Calculated properties

| Compound | Symmetry | Theory | Result |
|---|---|---|---|
| TiBiNaO4 | Pca2_1, orthorhombic | r2SCAN+rVV10 | formation energy from the elements -2.38 eV/atom |
| Y3NiSb3 | P3m1 | r²SCAN | ρ_calc 6.22 g/cc; ΔE vs. competing phases 16 meV atom⁻¹; energy of cohesion 4.73 eV/atom; N(E_F) 0.14 per eV per atom |